Crystal	Space group	Case	Method	Remark	Result
LiMgLa2Ir2Si4	C222	-	TM	-	density of states within about 0.2 eV of the Fermi level 0.605 states/eV per atom
MgGeBi2	P4/mmm	-	HSE06	doubtful	density of states within about 0.2 eV of the Fermi level 0.417 states/eV per atom; mean Fermi velocity 10.76 10⁵ m/s
UCuP2	I4/mmm	under biaxial strain of +1.5% in the (001) plane	r2SCAN	-	density of states within about 0.2 eV of the Fermi level 0.654 states/eV per atom; spin polarisation near the Fermi level 61.57 %; largest spin moment on one atom 1.908 μB
Cs2Eu2PAs	P4mm	-	MGGAC	-	density of states within about 0.2 eV of the Fermi level 2.675 states/eV per atom; spin polarisation near the Fermi level 100 %; largest spin moment on one atom 6.614 μB